Relaxed structures from a DFT study of the reaction O-Ni(iPr-amd)* + N2H4 → O-Ni(NHNH2)* + HiPr-amd (co-reactant's ligand exchange; following O-H* + Ni(iPr-amd)2 → O-Ni(iPr-amd)* + HiPr-amd; the grafted Ni is bonded to one O and one OH of the surface; iPr-amd = N,N'-diisopropylacetamidinato) on α-cristobalite SiO2(101) with 4.9 single silanols per nm²

They can include metastable forms and reference structures, such as a clean host or a free molecule. Learned potentials proposed many of the starting structures, and made any amorphous part.

A slab (C8H36N4NiO64Si32), relaxed in r2SCAN+rVV10 with the first 40 atoms held:
145
Lattice="12.8567 0 0 -2.0524 12.6918 0 0 0 27.5" pbc="T T F"
H 7.08 2.814 6
H 3.353 5.987 6
H -0.375 9.16 6
H 8.755 12.333 6
H 1.73 0.184 6.474
H 10.859 3.357 6.474
H 7.132 6.53 6.474
H 3.405 9.703 6.474
O 5.86 1.102 7.332
O 2.133 4.275 7.332
O 11.262 7.448 7.332
O 7.535 10.621 7.332
Si 6.589 2.542 7.355
Si 2.862 5.715 7.355
Si -0.866 8.888 7.355
Si 8.264 12.061 7.355
Si 2.254 0.294 7.843
O 9.266 0.518 7.774
Si 11.383 3.467 7.843
O 5.539 3.691 7.774
Si 7.656 6.64 7.843
O 1.812 6.864 7.774
Si 3.929 9.813 7.843
O 10.942 10.037 7.774
O 0 2.816 7.898
O 9.129 5.989 7.898
O 5.402 9.162 7.898
O 1.675 12.335 7.898
Si 5.232 0.017 8.345
O 2.383 1.84 8.29
Si 1.505 3.19 8.345
O 11.512 5.013 8.29
Si 10.634 6.363 8.345
O 7.785 8.186 8.29
Si 6.907 9.536 8.345
O 4.058 11.358 8.29
O 7.806 2.577 8.414
O 4.078 5.75 8.414
O 0.351 8.923 8.414
O 9.48 12.096 8.414
Si 5.38 4.892 8.843
Si 10.77 11.236 8.845
Si 9.108 1.719 8.853
O 10.408 2.677 8.862
O 6.678 5.852 8.864
Si 1.651 8.066 8.855
O 2.952 9.022 8.865
O -0.773 12.181 8.869
O 5.245 0.614 9.843
O 1.562 3.812 9.835
O 10.695 7.018 9.815
O 6.886 10.2 9.823
O 5.212 4.278 10.325
O 10.47 10.65 10.317
O 8.944 1.15 10.353
O 1.481 7.495 10.361
O 0.208 2.069 11.243
O 9.283 5.287 11.171
Si 10.041 6.714 11.249
Si 4.674 0.407 11.338
Si 0.938 3.512 11.289
O 5.493 8.553 11.276
Si 6.284 9.973 11.306
O 1.848 11.675 11.424
O -0.118 4.688 11.639
O 8.992 7.882 11.611
O 3.647 1.616 11.662
Si 5.737 4.518 11.834
O -0.306 10.11 11.778
Si 11.078 10.769 11.807
O 5.295 11.148 11.776
Si 9.476 1.34 11.873
Si 1.964 7.664 11.897
O 10.952 0.717 12.065
O 7.208 3.904 12.079
O 5.863 6.095 12.148
O 3.448 7.07 12.131
O 9.607 2.909 12.259
Si 8.755 4.273 12.326
Si 5.002 7.442 12.34
O -1.612 12.314 12.253
O 5.868 0.495 12.41
Si 12.502 1.024 12.354
O 2.08 3.548 12.435
O 11.205 6.716 12.373
O 2.047 9.216 12.351
O 7.512 9.931 12.362
Si 1.135 10.562 12.352
Si -0.343 5.843 12.748
Si 8.789 9.027 12.737
Si 3.445 2.751 12.801
O 4.687 3.792 12.819
O 0.937 6.831 12.835
O 10.107 9.964 12.827
O 8.465 0.587 12.859
Si 5.102 12.314 12.921
O -0.143 1.68 13.836
O 8.966 5.011 13.773
O 5.23 8.007 13.858
O 0.856 11.068 13.86
H 9.872 4.974 14.113
H 6.153 8.195 14.085
H 0.742 1.581 14.207
O -0.703 5.154 14.184
H 8.692 7.388 14.246
O 8.411 8.307 14.155
O 3.224 2.109 14.269
H -0.345 4.272 14.334
H 3.8 9.672 14.326
H 7.314 2.042 14.434
H 1.474 11.63 14.363
O 4.9 11.776 14.395
H 4.006 1.725 14.731
H 6.097 3.279 14.773
C 6.893 2.678 15.213
N 3.381 9.904 15.228
H 2.46 9.48 15.277
Ni 3.365 11.797 15.417
H 7.679 3.352 15.556
H -0.736 11.717 15.668
N 5.289 0.954 15.923
H 4.505 8.439 15.972
H 0.584 9.636 16.044
H 7.95 0.378 16.294
N 4.178 9.347 16.3
H 5.007 9.935 16.334
C 6.372 1.844 16.367
N 1.834 12.093 16.5
C -0.603 11.975 16.72
H 1.39 0.369 16.816
C 4.34 0.595 16.816
C 7.49 1.04 17.029
H 5.952 2.529 17.114
C 0.804 9.927 17.074
C 0.739 11.439 17.22
H -1.422 11.535 17.292
H 8.255 1.709 17.428
H 1.78 9.543 17.374
H 3.816 2.476 17.668
H 0.045 9.469 17.708
H 7.105 0.43 17.851
C 3.904 1.433 17.974
H 0.842 11.669 18.288
H 2.948 1.102 18.367
H 4.642 1.385 18.779

A slab (C8H36N4NiO64Si32), relaxed in r2SCAN+rVV10 with the first 40 atoms held:
145
Lattice="12.8567 0 0 -2.0524 12.6918 0 0 0 27.5" pbc="T T F"
H 7.08 2.814 6
H 3.353 5.987 6
H -0.375 9.16 6
H 8.755 12.333 6
H 1.73 0.184 6.474
H 10.859 3.357 6.474
H 7.132 6.53 6.474
H 3.405 9.703 6.474
O 5.86 1.102 7.332
O 2.133 4.275 7.332
O 11.262 7.448 7.332
O 7.535 10.621 7.332
Si 6.589 2.542 7.355
Si 2.862 5.715 7.355
Si -0.866 8.888 7.355
Si 8.264 12.061 7.355
Si 2.254 0.294 7.843
O 9.266 0.518 7.774
Si 11.383 3.467 7.843
O 5.539 3.691 7.774
Si 7.656 6.64 7.843
O 1.812 6.864 7.774
Si 3.929 9.813 7.843
O 10.942 10.037 7.774
O 0 2.816 7.898
O 9.129 5.989 7.898
O 5.402 9.162 7.898
O 1.675 12.335 7.898
Si 5.232 0.017 8.345
O 2.383 1.84 8.29
Si 1.505 3.19 8.345
O 11.512 5.013 8.29
Si 10.634 6.363 8.345
O 7.785 8.186 8.29
Si 6.907 9.536 8.345
O 4.058 11.358 8.29
O 7.806 2.577 8.414
O 4.078 5.75 8.414
O 0.351 8.923 8.414
O 9.48 12.096 8.414
Si 5.38 4.892 8.843
Si 10.77 11.236 8.844
Si 9.108 1.719 8.853
O 10.409 2.677 8.862
O 6.678 5.852 8.864
Si 1.651 8.066 8.855
O 2.953 9.022 8.866
O -0.773 12.181 8.869
O 5.245 0.613 9.843
O 1.563 3.812 9.835
O 10.694 7.016 9.816
O 6.886 10.2 9.823
O 5.211 4.279 10.325
O 10.47 10.65 10.316
O 8.942 1.149 10.352
O 1.48 7.495 10.361
O 0.211 2.065 11.242
O 9.287 5.28 11.172
Si 4.677 0.403 11.338
Si 0.94 3.509 11.289
Si 10.042 6.709 11.25
O 5.498 8.546 11.273
Si 6.286 9.969 11.306
O 1.852 11.67 11.422
O -0.117 4.682 11.641
O 8.992 7.874 11.615
O 3.649 1.609 11.665
Si 5.737 4.515 11.834
O -0.305 10.108 11.774
Si 11.079 10.766 11.806
O 5.293 11.138 11.779
Si 9.477 1.335 11.872
Si 1.964 7.662 11.897
O 10.954 0.713 12.059
O 7.208 3.9 12.076
O 3.449 7.068 12.128
O 5.864 6.091 12.152
O 9.606 2.903 12.263
Si 8.755 4.268 12.327
Si 5.003 7.439 12.339
O -1.61 12.31 12.254
O 5.871 0.49 12.41
Si 12.503 1.02 12.352
O 2.082 3.544 12.436
O 11.207 6.711 12.374
O 2.046 9.213 12.354
O 7.514 9.928 12.361
Si 1.135 10.56 12.35
Si -0.341 5.839 12.749
Si 8.79 9.023 12.737
Si 3.447 2.747 12.803
O 4.689 3.787 12.819
O 0.939 6.827 12.835
O 10.108 9.96 12.824
O 8.47 0.575 12.856
Si 5.104 12.307 12.922
O -0.145 1.678 13.834
O 8.962 5.006 13.774
O 5.228 8.008 13.856
O 0.853 11.071 13.856
H 9.867 4.969 14.116
H 6.151 8.199 14.085
H 0.739 1.578 14.208
O -0.698 5.151 14.186
O 8.412 8.308 14.157
O 3.225 2.106 14.272
H -0.343 4.267 14.335
H 8.691 7.389 14.25
H 3.816 9.662 14.328
H 1.474 11.623 14.364
O 4.903 11.774 14.398
H 7.372 1.985 14.466
H 4.005 1.717 14.733
H 6.12 3.21 14.713
C 6.909 2.641 15.203
N 3.382 9.893 15.223
H 2.458 9.474 15.254
Ni 3.366 11.786 15.417
H 7.668 3.343 15.551
H -0.742 11.736 15.671
N 5.283 0.942 15.924
H 4.488 8.421 15.978
H 0.569 9.638 16.008
N 4.156 9.326 16.307
H 7.914 0.349 16.373
C 6.359 1.84 16.367
H 4.984 9.913 16.366
N 1.833 12.076 16.498
C -0.602 11.977 16.726
H 1.403 0.37 16.838
C 4.335 0.579 16.817
C 0.785 9.91 17.044
C 7.46 1.051 17.075
H 5.923 2.547 17.084
C 0.736 11.42 17.213
H 1.755 9.51 17.345
H -1.425 11.538 17.294
H 8.234 1.726 17.446
H 3.76 2.448 17.66
H 0.017 9.451 17.667
H 7.061 0.486 17.922
C 3.902 1.414 17.978
H 0.845 11.633 18.285
H 2.974 1.05 18.409
H 4.669 1.411 18.757

A slab (C8H36N4NiO64Si32), relaxed in r2SCAN+rVV10 with the first 40 atoms held:
145
Lattice="12.8567 0 0 -2.0524 12.6918 0 0 0 27.5" pbc="T T F"
H 7.08 2.814 6
H 3.353 5.987 6
H -0.375 9.16 6
H 8.755 12.333 6
H 1.73 0.184 6.474
H 10.859 3.357 6.474
H 7.132 6.53 6.474
H 3.405 9.703 6.474
O 5.86 1.102 7.332
O 2.133 4.275 7.332
O 11.262 7.448 7.332
O 7.535 10.621 7.332
Si 6.589 2.542 7.355
Si 2.862 5.715 7.355
Si -0.866 8.888 7.355
Si 8.264 12.061 7.355
Si 2.254 0.294 7.843
O 9.266 0.518 7.774
Si 11.383 3.467 7.843
O 5.539 3.691 7.774
Si 7.656 6.64 7.843
O 1.812 6.864 7.774
Si 3.929 9.813 7.843
O 10.942 10.037 7.774
O 0 2.816 7.898
O 9.129 5.989 7.898
O 5.402 9.162 7.898
O 1.675 12.335 7.898
Si 5.232 0.017 8.345
O 2.383 1.84 8.29
Si 1.505 3.19 8.345
O 11.512 5.013 8.29
Si 10.634 6.363 8.345
O 7.785 8.186 8.29
Si 6.907 9.536 8.345
O 4.058 11.358 8.29
O 7.806 2.577 8.414
O 4.078 5.75 8.414
O 0.351 8.923 8.414
O 9.48 12.096 8.414
Si 5.38 4.892 8.842
Si 10.77 11.236 8.846
Si 9.107 1.719 8.853
O 10.408 2.677 8.862
O 6.678 5.852 8.864
Si 1.651 8.067 8.856
O 2.953 9.021 8.865
O -0.774 12.182 8.869
O 5.248 0.626 9.838
O 1.56 3.808 9.838
O 10.689 7.013 9.817
O 6.891 10.194 9.824
O 5.21 4.276 10.322
O 10.478 10.65 10.32
O 8.934 1.15 10.352
O 1.481 7.505 10.366
O 0.17 2.081 11.237
O 9.266 5.292 11.181
Si 4.659 0.401 11.323
Si 0.924 3.512 11.288
Si 10.03 6.717 11.251
O 5.483 8.551 11.274
Si 6.275 9.972 11.3
O 1.838 11.663 11.367
O -0.118 4.702 11.633
O 8.987 7.891 11.608
O 3.627 1.602 11.659
O 5.284 11.153 11.744
Si 5.72 4.515 11.834
O -0.318 10.128 11.823
Si 11.065 10.783 11.818
Si 9.451 1.34 11.877
Si 1.954 7.677 11.905
O 10.926 0.715 12.076
O 7.191 3.905 12.092
O 5.845 6.092 12.148
O 3.437 7.083 12.149
O 9.586 2.908 12.263
Si 8.739 4.275 12.334
Si 4.995 7.444 12.345
Si 1.139 10.585 12.347
O -1.632 12.331 12.252
O 5.836 0.474 12.414
Si 12.475 1.036 12.353
O 2.058 3.527 12.442
O 11.193 6.718 12.377
O 2.036 9.228 12.363
O 7.493 9.932 12.367
Si -0.351 5.85 12.749
Si 8.775 9.032 12.737
Si 3.429 2.736 12.801
O 4.663 3.786 12.808
O 0.925 6.843 12.84
O 10.086 9.979 12.829
O 8.431 0.588 12.856
Si 5.079 12.297 12.907
O -0.168 1.701 13.831
O 8.954 5.008 13.783
O 0.913 11.16 13.841
O 5.239 8.006 13.862
H 9.861 4.971 14.119
H 6.164 8.193 14.087
H 0.714 1.591 14.207
O -0.707 5.15 14.18
H 8.69 7.391 14.246
O 8.399 8.306 14.152
O 3.218 2.097 14.273
H -0.355 4.264 14.32
H 1.608 11.632 14.335
H 7.185 2.029 14.364
H 3.915 9.629 14.386
O 4.879 11.72 14.364
H 3.981 1.679 14.732
H 5.953 3.232 14.763
H 2.431 9.474 15.101
C 6.785 2.654 15.163
N 3.379 9.817 15.235
H 7.569 3.351 15.464
Ni 3.422 11.703 15.49
H 0.109 10.208 15.947
N 5.282 0.866 15.96
H 4.317 8.218 15.955
H 7.963 0.388 16.224
C 6.348 1.811 16.343
N 3.953 9.085 16.346
H 4.77 9.621 16.625
N 1.991 11.933 16.693
H 1.298 9.171 16.78
C 4.41 0.483 16.922
C 0.541 9.947 16.912
C 7.524 1.059 16.964
H 5.932 2.487 17.1
H 8.29 1.761 17.3
H -0.243 9.523 17.541
C 1.143 11.164 17.601
H 3.786 2.368 17.689
H 7.203 0.464 17.824
H 0.314 11.822 17.891
C 3.956 1.353 18.048
H 3.038 0.974 18.492
H 2.747 10.104 18.564
H 4.715 1.4 18.832
C 1.913 10.747 18.852
H 2.305 11.61 19.392
H 1.264 10.186 19.528

A slab (C8H36N4NiO64Si32, net moment 2 μB), relaxed in r2SCAN+rVV10 with the first 40 atoms held:
145
Lattice="12.8567 0 0 -2.0524 12.6918 0 0 0 27.5" pbc="T T F"
H 7.08 2.814 6
H 3.353 5.987 6
H -0.375 9.16 6
H 8.755 12.333 6
H 1.73 0.184 6.474
H 10.859 3.357 6.474
H 7.132 6.53 6.474
H 3.405 9.703 6.474
O 5.86 1.102 7.332
O 2.133 4.275 7.332
O 11.262 7.448 7.332
O 7.535 10.621 7.332
Si 6.589 2.542 7.355
Si 2.862 5.715 7.355
Si -0.866 8.888 7.355
Si 8.264 12.061 7.355
Si 2.254 0.294 7.843
O 9.266 0.518 7.774
Si 11.383 3.467 7.843
O 5.539 3.691 7.774
Si 7.656 6.64 7.843
O 1.812 6.864 7.774
Si 3.929 9.813 7.843
O 10.942 10.037 7.774
O 0 2.816 7.898
O 9.129 5.989 7.898
O 5.402 9.162 7.898
O 1.675 12.335 7.898
Si 5.232 0.017 8.345
O 2.383 1.84 8.29
Si 1.505 3.19 8.345
O 11.512 5.013 8.29
Si 10.634 6.363 8.345
O 7.785 8.186 8.29
Si 6.907 9.536 8.345
O 4.058 11.358 8.29
O 7.806 2.577 8.414
O 4.078 5.75 8.414
O 0.351 8.923 8.414
O 9.48 12.096 8.414
Si 1.644 8.062 8.843
Si 10.78 11.241 8.848
Si 9.106 1.718 8.861
O 10.409 2.674 8.863
Si 5.377 4.896 8.866
O 6.684 5.844 8.863
O 2.95 9.014 8.869
O -0.772 12.193 8.864
O 5.228 0.648 9.834
O 1.54 3.847 9.812
O 10.651 7.004 9.825
O 6.989 10.139 9.83
O 1.371 7.46 10.316
O 8.927 1.157 10.366
O 5.181 4.397 10.397
O 10.592 10.681 10.352
O 0.122 2.128 11.196
Si 0.874 3.564 11.244
O 9.237 5.305 11.24
O 5.476 8.507 11.248
Si 4.626 0.398 11.309
Si 9.996 6.739 11.271
Si 6.294 9.912 11.262
O 1.778 11.667 11.293
O 5.298 11.15 11.501
O -0.179 4.739 11.589
O 8.972 7.932 11.631
O 3.6 1.584 11.702
Si 1.91 7.617 11.827
Si 9.38 1.331 11.915
Si 5.634 4.588 11.948
O 3.384 6.991 11.946
Si 11.065 10.875 11.884
O 10.883 0.778 12.146
O -0.317 10.247 12.115
O 7.114 3.99 12.166
O 2.058 9.182 12.217
O 9.446 2.895 12.33
Si 1.246 10.56 12.337
O -1.656 12.434 12.302
O 5.803 0.393 12.407
Si 12.433 1.137 12.364
O 2.032 3.6 12.364
Si 8.672 4.308 12.396
O 5.72 6.136 12.428
O 11.172 6.755 12.383
Si 4.86 7.508 12.369
O 7.428 9.888 12.417
Si -0.389 5.861 12.738
O 8.374 0.485 12.848
Si 3.337 2.746 12.806
O 0.898 6.843 12.827
Si 8.773 9.062 12.785
O 10.017 10.101 12.829
Si 5.05 12.147 12.77
O 4.609 3.745 12.879
O -0.175 1.879 13.802
O 8.897 5.039 13.839
O 4.842 8.266 13.809
H 4.891 9.242 13.816
O 1.553 11.083 13.872
H 0.757 1.954 14.067
H 9.814 5.099 14.14
O 4.744 11.287 14.064
O 2.882 2.133 14.232
H -0.479 4.197 14.222
O -0.724 5.128 14.154
O 8.661 8.375 14.244
H 8.425 7.442 14.269
H 0.885 11.648 14.281
H 7.367 2.166 14.508
H 3.343 1.445 14.793
H -0.693 12.678 14.951
Ni 3.214 11.832 15.179
H 8.467 0.055 15.525
C 7.321 2.579 15.517
H 3.158 9.351 15.453
H 6.477 3.272 15.557
H 8.236 3.146 15.695
H -0.34 11.118 15.743
H 5.345 10.369 15.91
C -0.586 12.171 15.913
N 3.781 0.296 16.066
N 3.419 10.06 16.141
N 5.955 0.694 16.268
H -1.567 12.193 16.389
C 8.364 0.51 16.511
C 7.169 1.453 16.535
H 5.014 8.889 16.494
C 4.758 1.066 16.631
N 4.778 9.873 16.595
H 9.28 1.06 16.734
C 2.515 0.147 16.794
H 2.812 9.953 16.946
H 3.757 2.912 16.96
H 2.133 1.144 17.061
H 6.191 12.407 17.248
H 7.107 1.89 17.541
C 4.436 2.246 17.498
H 5.326 2.805 17.771
H 0.919 11 17.828
C 0.639 12.027 18.078
H 3.926 1.937 18.412
H -0.291 11.987 18.649
H 1.419 12.441 18.718

A slab (C8H32N2NiO64Si32, net moment 2 μB), relaxed in r2SCAN+rVV10 with the first 40 atoms held:
139
Lattice="12.8567 0 0 -2.0524 12.6918 0 0 0 27.5" pbc="T T F"
H 7.08 2.814 6
H 3.353 5.987 6
H -0.375 9.16 6
H 8.755 12.333 6
H 1.73 0.184 6.474
H 10.859 3.357 6.474
H 7.132 6.53 6.474
H 3.405 9.703 6.474
O 5.86 1.102 7.332
O 2.133 4.275 7.332
O 11.262 7.448 7.332
O 7.535 10.621 7.332
Si 6.589 2.542 7.355
Si 2.862 5.715 7.355
Si -0.866 8.888 7.355
Si 8.264 12.061 7.355
Si 2.254 0.294 7.843
O 9.266 0.518 7.774
Si 11.383 3.467 7.843
O 5.539 3.691 7.774
Si 7.656 6.64 7.843
O 1.812 6.864 7.774
Si 3.929 9.813 7.843
O 10.942 10.037 7.774
O 0 2.816 7.898
O 9.129 5.989 7.898
O 5.402 9.162 7.898
O 1.675 12.335 7.898
Si 5.232 0.017 8.345
O 2.383 1.84 8.29
Si 1.505 3.19 8.345
O 11.512 5.013 8.29
Si 10.634 6.363 8.345
O 7.785 8.186 8.29
Si 6.907 9.536 8.345
O 4.058 11.358 8.29
O 7.806 2.577 8.414
O 4.078 5.75 8.414
O 0.351 8.923 8.414
O 9.48 12.096 8.414
Si 10.775 11.239 8.847
Si 9.101 1.715 8.862
O 10.407 2.67 8.865
Si 5.377 4.895 8.855
O 6.683 5.845 8.864
Si 1.651 8.069 8.851
O 2.956 9.02 8.865
O -0.773 12.188 8.866
O 5.292 0.681 9.808
O 10.655 6.97 9.838
O 6.97 10.168 9.819
O 1.517 3.787 9.85
O 10.55 10.662 10.34
O 8.888 1.145 10.359
O 5.161 4.366 10.366
O 1.444 7.546 10.366
O 1.778 11.659 11.126
Si 4.63 0.388 11.239
O 5.548 8.458 11.226
O 0.035 2.138 11.278
Si 0.864 3.532 11.307
O 9.231 5.289 11.3
Si 10.02 6.707 11.295
Si 6.301 9.896 11.254
O 3.592 1.566 11.597
O 8.999 7.912 11.638
O 5.252 11.076 11.553
O -0.099 4.775 11.672
Si 9.348 1.278 11.909
Si 5.645 4.521 11.903
Si 1.956 7.722 11.89
Si 11.053 10.849 11.862
O -0.31 10.242 12.021
O 10.831 0.663 12.096
O 7.117 3.893 12.083
O 3.43 7.108 12.066
O 9.448 2.834 12.348
O 2.072 9.29 12.332
Si 1.222 10.651 12.254
O -1.677 12.404 12.281
O 5.763 0.343 12.377
Si 12.357 1.078 12.389
O 2.009 3.453 12.448
Si 8.661 4.239 12.405
O 5.757 6.066 12.384
O 11.19 6.726 12.407
Si 4.97 7.477 12.385
O 7.461 9.917 12.381
O 8.329 0.448 12.849
Si 3.373 2.651 12.788
O 4.602 3.704 12.83
Si -0.322 5.916 12.807
Si 8.773 9.053 12.767
O 10.064 10.027 12.84
Si 5.006 12.12 12.781
O 0.929 6.942 12.854
O 1.431 11.432 13.709
O 5.208 8.179 13.836
H 0.929 12.254 13.834
O 12.476 1.706 13.88
O 8.914 4.843 13.897
H 4.992 9.122 13.935
H 8.728 5.776 14.054
O 4.685 11.299 14.113
O 3.121 1.877 14.185
H 0.477 2.044 14.16
O 8.526 8.333 14.208
O -0.458 5.287 14.291
H 6.826 1.837 14.547
H 11.595 4.791 14.471
H 7.603 8.336 14.488
H 3.834 1.522 14.799
H 5.649 3.098 14.931
Ni 3.081 11.561 15.026
C 6.418 2.453 15.352
H -0.586 10.706 15.382
H 7.225 3.086 15.724
H 1.267 9 15.664
N 4.834 0.671 15.939
H 7.478 0.148 16.397
C 5.866 1.581 16.465
C -0.594 10.879 16.46
N 1.787 11.48 16.507
H -0.887 11.916 16.636
C 1.208 9.149 16.746
C 4.025 0.037 16.839
H -1.353 10.228 16.897
C 6.98 0.781 17.137
H 0.486 8.434 17.142
C 0.782 10.578 17.052
H 5.401 2.237 17.215
H 2.186 8.93 17.176
H 7.729 1.444 17.574
H 3.09 1.717 17.763
H 6.59 0.137 17.929
C 3.447 0.723 18.036
H 0.735 10.703 18.143
H 2.627 0.154 18.468
H 4.216 0.85 18.802

A slab (H18N2NiO64Si32), relaxed in r2SCAN+rVV10 with the first 40 atoms held:
117
Lattice="12.8567 0 0 -2.0524 12.6918 0 0 0 27.5" pbc="T T F"
H 7.08 2.814 6
H 3.353 5.987 6
H -0.375 9.16 6
H 8.755 12.333 6
H 1.73 0.184 6.474
H 10.859 3.357 6.474
H 7.132 6.53 6.474
H 3.405 9.703 6.474
O 5.86 1.102 7.332
O 2.133 4.275 7.332
O 11.262 7.448 7.332
O 7.535 10.621 7.332
Si 6.589 2.542 7.355
Si 2.862 5.715 7.355
Si -0.866 8.888 7.355
Si 8.264 12.061 7.355
Si 2.254 0.294 7.843
O 9.266 0.518 7.774
Si 11.383 3.467 7.843
O 5.539 3.691 7.774
Si 7.656 6.64 7.843
O 1.812 6.864 7.774
Si 3.929 9.813 7.843
O 10.942 10.037 7.774
O 0 2.816 7.898
O 9.129 5.989 7.898
O 5.402 9.162 7.898
O 1.675 12.335 7.898
Si 5.232 0.017 8.345
O 2.383 1.84 8.29
Si 1.505 3.19 8.345
O 11.512 5.013 8.29
Si 10.634 6.363 8.345
O 7.785 8.186 8.29
Si 6.907 9.536 8.345
O 4.058 11.358 8.29
O 7.806 2.577 8.414
O 4.078 5.75 8.414
O 0.351 8.923 8.414
O 9.48 12.096 8.414
Si 5.378 4.889 8.84
Si 1.657 8.067 8.848
Si 9.1 1.716 8.861
O 10.407 2.67 8.862
O 6.678 5.848 8.865
O 2.949 9.03 8.865
Si 10.778 11.239 8.855
O -0.773 12.192 8.864
O 5.286 0.703 9.792
O 10.673 6.999 9.823
O 6.873 10.194 9.819
O 1.511 3.798 9.851
O 5.172 4.261 10.311
O 8.877 1.166 10.362
O 1.525 7.489 10.358
O 10.598 10.674 10.361
Si 4.598 0.509 11.22
O 1.696 11.808 11.19
O -0.018 2.234 11.317
Si 0.841 3.604 11.307
O 9.181 5.406 11.287
Si 10 6.804 11.272
O 5.433 8.624 11.344
Si 6.237 10.034 11.297
O 3.567 1.724 11.492
O -0.081 4.884 11.649
O 9.012 8.044 11.56
O 5.239 11.246 11.648
Si 5.683 4.543 11.815
Si 9.327 1.371 11.909
Si 1.984 7.759 11.884
Si 11.048 10.916 11.898
O 10.789 0.712 12.114
O 7.136 3.908 12.078
O 5.809 6.122 12.067
O 2.066 9.351 12.194
O -0.312 10.344 12.153
O 9.509 2.944 12.263
O 3.436 7.177 12.272
Si 1.237 10.721 12.282
O -1.714 12.486 12.257
O 5.707 0.527 12.368
Si 12.308 1.145 12.404
Si 8.674 4.314 12.379
O 11.167 6.809 12.393
Si 5.027 7.487 12.421
O 7.461 10.033 12.352
O 1.987 3.532 12.464
Si 3.394 2.778 12.703
Si 8.746 9.136 12.736
O 4.61 3.835 12.81
Si -0.339 6.012 12.789
O 8.267 0.658 12.886
O 0.911 7.048 12.864
O 10.044 10.101 12.866
Si 4.946 12.323 12.858
O 1.645 11.352 13.777
O 12.415 1.754 13.903
O 8.929 4.905 13.875
O 5.512 7.873 13.909
H 1.529 12.307 13.908
H 8.733 5.835 14.041
O 3.302 1.92 14.101
O 8.451 8.345 14.126
H 0.39 2.149 14.178
O -0.472 5.373 14.271
H 7.497 8.228 14.28
O 4.598 11.676 14.254
H 11.559 4.917 14.463
H 4.947 8.379 14.57
H 3.993 2.104 14.743
Ni 3.228 10.53 14.673
H 2.349 8.173 14.979
N 2.599 8.994 15.527
N 3.994 9.189 15.621
H 2.069 9.037 16.393
H 4.218 9.506 16.565

A slab (H18N2NiO64Si32, net moment 2 μB), relaxed in r2SCAN+rVV10 with the first 40 atoms held:
117
Lattice="12.8567 0 0 -2.0524 12.6918 0 0 0 27.5" pbc="T T F"
H 7.08 2.814 6
H 3.353 5.987 6
H -0.375 9.16 6
H 8.755 12.333 6
H 1.73 0.184 6.474
H 10.859 3.357 6.474
H 7.132 6.53 6.474
H 3.405 9.703 6.474
O 5.86 1.102 7.332
O 2.133 4.275 7.332
O 11.262 7.448 7.332
O 7.535 10.621 7.332
Si 6.589 2.542 7.355
Si 2.862 5.715 7.355
Si -0.866 8.888 7.355
Si 8.264 12.061 7.355
Si 2.254 0.294 7.843
O 9.266 0.518 7.774
Si 11.383 3.467 7.843
O 5.539 3.691 7.774
Si 7.656 6.64 7.843
O 1.812 6.864 7.774
Si 3.929 9.813 7.843
O 10.942 10.037 7.774
O 0 2.816 7.898
O 9.129 5.989 7.898
O 5.402 9.162 7.898
O 1.675 12.335 7.898
Si 5.232 0.017 8.345
O 2.383 1.84 8.29
Si 1.505 3.19 8.345
O 11.512 5.013 8.29
Si 10.634 6.363 8.345
O 7.785 8.186 8.29
Si 6.907 9.536 8.345
O 4.058 11.358 8.29
O 7.806 2.577 8.414
O 4.078 5.75 8.414
O 0.351 8.923 8.414
O 9.48 12.096 8.414
Si 5.379 4.892 8.844
Si 1.656 8.065 8.844
Si 9.102 1.718 8.859
O 10.408 2.672 8.862
O 6.679 5.848 8.863
O 2.948 9.03 8.864
Si 10.779 11.239 8.856
O -0.773 12.192 8.863
O 5.253 0.679 9.809
O 1.509 3.818 9.839
O 10.666 7.01 9.819
O 6.898 10.173 9.822
O 5.181 4.298 10.332
O 1.519 7.452 10.335
O 8.887 1.172 10.36
O 10.606 10.672 10.363
Si 4.597 0.541 11.262
O 0.028 2.243 11.326
Si 0.846 3.638 11.299
O 9.165 5.431 11.283
Si 9.987 6.827 11.267
Si 6.241 10.053 11.291
O 1.653 11.87 11.31
O 5.408 8.664 11.389
O 3.602 1.785 11.535
O -0.113 4.895 11.629
O 9.003 8.07 11.556
O 5.272 11.309 11.555
Si 5.691 4.593 11.838
Si 9.355 1.393 11.899
Si 1.978 7.754 11.854
Si 11.05 10.916 11.902
O 10.819 0.743 12.102
O 7.136 3.941 12.102
O 5.827 6.172 12.105
O 2.079 9.359 12.073
O 9.517 2.969 12.245
O 3.424 7.159 12.248
O -0.323 10.318 12.178
Si 1.226 10.694 12.314
O -1.694 12.487 12.25
O 5.737 0.545 12.384
Si 12.342 1.154 12.404
O 2.005 3.625 12.438
Si 8.68 4.336 12.381
O 11.15 6.831 12.391
O 7.448 10.055 12.366
Si 4.999 7.515 12.452
Si 3.394 2.854 12.725
Si 8.735 9.156 12.738
O 4.613 3.907 12.843
Si -0.355 6.027 12.771
O 0.894 7.062 12.833
Si 4.991 12.335 12.808
O 8.304 0.673 12.882
O 10.03 10.122 12.87
O 12.448 1.752 13.907
O 8.964 4.918 13.875
O 1.659 11.16 13.865
O 5.414 7.938 13.952
O 3.246 2.021 14.129
H 8.756 5.843 14.053
O 8.447 8.354 14.124
O 4.677 11.567 14.149
H 1.597 12.106 14.06
H 0.435 2.107 14.199
O -0.473 5.389 14.254
H 7.503 8.299 14.336
H 11.56 4.934 14.456
Ni 3.435 10.247 14.501
H 2.56 7.488 14.659
H 4.819 8.234 14.715
H 3.786 2.32 14.863
N 2.479 8.436 15.019
H 1.615 8.523 15.542
N 3.649 8.867 15.739
H 3.537 8.767 16.743
